crystal & symmetry & case & theory & workfunction [eV] \\
\hline
Ru$_{2}$Ni & No. 164 & (11$\bar{2}$0) slab, 5.3 Å thick layer & AM05 & 4.17 \\
Hf$_{2}$S & No. 194 & (10$\bar{1}$0) slab, 8.7 Å thick layer & PBEsol & 3.95 \\